First-principles data

At the r2SCAN level, Cs2PbF6 (P-3m1) shows a net spin moment of 0.00 μ_B/atom.

According to r²SCAN+rVV10, Sc3Te4I (Cm) has a net spin moment of 0.00 μ_B/atom.

According to r2SCAN, ZrOsSi (P-62m) has a net spin moment of 0.00 μ_B/atom.

According to r2SCAN, AgCuZnCl4 (Pc) has a net spin moment of 0.00 μ_B/atom.

At the r²SCAN+rVV10 level, SnGeS3 (P21/c) shows a net spin moment of 0.00 μ_B/atom.

According to r2SCAN, Rh3Te4 (C2/m) has a net spin moment of 0.00 μ_B/atom.

At the r²SCAN+rVV10 level, MgHgO2 (P63/mmc) shows a net spin moment of 0.00 μ_B/atom.

At the PBEsol level, sodium hexafluorozirconate (Na2ZrF6) (P-62m) shows a net spin moment of 0.00 μ_B/atom.

According to r²SCAN+rVV10, thallium calcium bromide (TlCaBr3) (Cmcm) has a net spin moment of 0.00 μ_B/atom.

According to optB86b-vdW, MgB2C2 (R-3m) has a net spin moment of 0.00 μ_B/atom.

According to r2SCAN, sodium silicide (NaSi) (C2/c) has a net spin moment of 0.00 μ_B/atom.

At the r²SCAN+D4 level, LiCuTe (P4/nmm) shows a net spin moment of 0.00 μ_B/atom.